{"compound": "K₃MoF₆", "space_group": "Fm3̄m", "method": "DFT (r2SCAN)", "formation energy from the elements [eV per atom]": -2.87}
{"compound": "Tl3BSe3", "space_group": "P21/m", "method": "G0W0 from r2SCAN", "calculated Eg,dir − Eg (G0W0, no excitonic effects) [eV]": 0.24}
{"compound": "Na₃VNF₅", "space_group": "P1̄", "method": "r2SCAN+U", "net magnetic moment μ [Bohr magnetons per atom]": 0.00}
{"compound": "TlAuUNTe", "space_group": "P4/nmm", "method": "DFT (r2SCAN)", "cell volume per atom [Å³/atom]": 23.5}
{"compound": "Rb₂KHoF₆", "space_group": "Fm3̄m", "method": "DFT (r2SCAN)", "remark": "4f moments left out", "net magnetic moment μ [Bohr magnetons per atom]": 0.00}
{"compound": "K₃InBr₄", "space_group": "Pm3̄m", "method": "hybrid DFT (HSE06)", "calculated E_gap [eV]": 2.66}
{"compound": "RbCrCl3", "space_group": "I4/mcm", "method": "constrained RPA (on PBEsol's bands without spin)", "cRPA Hubbard U for the frontier d bands [eV]": 4.6, "cRPA Hund's coupling J for the frontier d bands [eV]": 0.45, "U/W for the frontier d manifold in the constrained random-phase approximation": 1.68, "ratio (cost of electron transfer between two ions)/(orbital broadening by hopping)": 1.60}
{"compound": "HgTiO₃", "space_group": "R3̄c", "method": "hybrid DFT (HSE06)", "calculated lowest direct bandgap [eV]": 2.79}
{"compound": "BeSiO₂(SO₄)", "space_group": "P2₁2₁2₁", "method": "DFT (r2SCAN)", "crystallographic density Dx [g/cc]": 2.39, "energy above the convex hull of competing phases [meV per atom]": 84, "cohesive energy [eV per atom]": 5.41}
{"compound": "ordered Rb₀.₅Na₀.₅Te", "space_group": "P6₃/mmc", "method": "hybrid DFT (HSE06)", "calculated E_gap [eV]": 1.10}
{"compound": "RbPbF₃", "space_group": "Pnma", "method": "DFT (r2SCAN)", "energy above the convex hull of competing phases [meV per atom]": 47, "cohesive energy [eV per atom]": 3.89}
{"compound": "C₃PN₃", "space_group": "R3m", "method": "r2SCAN+D4", "cell volume per atom [Å³/atom]": 23.2}
{"compound": "CoCl₂", "space_group": "P2₁/c", "method": "DFT (PBE)", "maximum atomic magnetic moment μ_max [Bohr magnetons]": 2.44, "volume magnetization μ0M [T]": 0.00, "ferromagnetic stabilization energy relative to the lowest competing magnetic order [meV per magnetic atom]": -39, "lab value": "CoCl2 (rhombohedral, R-3m): ordered moment 3.1 μB (for Co, neutron diffraction)"}
{"compound": "KMnO2", "space_group": "C2/m", "system": "double counting: following, kelvin: 1200", "method": "PBEsol+DMFT at 1200 K", "percentage of magnetic-ion-derived states at the poorer edge of the DMFT gap Eg, reported as 0 if Eg is zero or set by a wide band [%]": 60}
{"compound": "LiMo2Ge4", "space_group": "I4/mmm", "method": "a learned potential, on a structure that the potential relaxed and DFT didn't", "equilibrium volume V0 from ML force field relaxation only (no DFT relaxation) [Å³/atom]": 14.83, "MLIP formation energy (MLIP-relaxed structure, no DFT relaxation) [eV per atom]": -0.106, "ML-potential decomposition energy (negative if stable, structure relaxed by the potential and not by DFT) [meV per atom]": 119}
{"compound": "ZrNi₄Zn", "space_group": "F4̄3m", "method": "DFT (r2SCAN)", "net magnetic moment μ [Bohr magnetons per atom]": 0.00}
{"compound": "Li₃Lu₄AuO₈", "space_group": "Pm", "method": "hybrid DFT (HSE06)", "cell volume per atom [Å³/atom]": 12.5}
{"compound": "Cs₂MnVF₆", "space_group": "Pmma", "method": "r2SCAN+U", "cell volume per atom [Å³/atom]": 18.8}
{"compound": "YZrPt₄", "space_group": "Amm2", "method": "DFT (r2SCAN)", "net magnetic moment μ [Bohr magnetons per atom]": 0.00}
{"compound": "CaSn₂F₆", "space_group": "P1̄", "method": "hybrid DFT (HSE06)", "calculated lowest direct bandgap [eV]": 4.37}
{"compound": "Sr₂NiIrO₆", "space_group": "P2₁/c", "method": "r2SCAN+U", "crystallographic density Dx [g/cc]": 7.12}
{"compound": "CuInF₆", "space_group": "Pnn2", "method": "DFT (r2SCAN)", "maximum atomic magnetic moment μ_max [Bohr magnetons]": 1.23, "volume magnetization μ0M [T]": 0.00, "ferromagnetic stabilization energy relative to the lowest competing magnetic order [meV per magnetic atom]": -1}
{"compound": "La₂PtN₂", "space_group": "I4/mmm", "method": "a learned potential, on a structure that the potential relaxed and DFT didn't", "equilibrium volume V0 from ML force field relaxation only (no DFT relaxation) [Å³/atom]": 17.55, "MLIP formation energy (MLIP-relaxed structure, no DFT relaxation) [eV per atom]": -1.314, "ML-potential decomposition energy (negative if stable, structure relaxed by the potential and not by DFT) [meV per atom]": -97}
{"compound": "SrPbMnO₄", "space_group": "P4/mbm", "system": "double counting: following, kelvin: 600", "method": "PBEsol+DMFT at 600 K", "proportion of states on the magnetic ions at that gap's poorer edge [%]": 17}